DFT results

α-quartz silicon dioxide (space group P3221), zinc interstitial (Zn_i) by G0W0@r²SCAN + r²SCAN relaxation energies (remark: a lower state may be missing; an unsure finite-size correction; a charge may not be stable; the host's gap may be too narrow; not converged with the cell's size; not checked against measurements) => double donor level (+2/+1) above Ev 5.86 eV
ZrAl (space group Cmcm) by PBEsol + defect scattering theory (remark: not checked against measurements) => Δρ0 per at.% excess Zr, Zr_Al antisite-compensated, dilute limit 40.5 μΩ cm, Δρ0 per at.% excess Al, Al_Zr antisite-compensated, dilute limit 39.4 μΩ cm